First-principles data

| Formula | Symmetry | System | Method | Remark | Result |
|---|---|---|---|---|---|
| Si<sub>5</sub>C<sub>3</sub> | I-42m, No. 121 | ε_[001] = +3%, uniaxial | MS-PBEl | - | ΔE vs. the undeformed cell 8.450 meV atom⁻¹; axial stress under uniaxial loading (tensile positive) 7.391 GPa |
| YCrF<sub>6</sub> | R-3, No. 148 | - | PBEsol+U | - | magnetization M 0.38 μ_B/atom |
| Ba<sub>2</sub>CoO<sub>3</sub> | Immm, No. 71 | - | BEEF-vdW | - | electronic density of states near the Fermi level (within about 0.2 eV) 0.405 states/eV per atom; spin polarization near E<sub>F</sub> -74.62 % |
| Zr<sub>2</sub>S | P6<sub>3</sub>/mmc, No. 194 | - | DFT-PBEsol | without LO-TO splitting | top zone-centre optical mode 330 1/cm |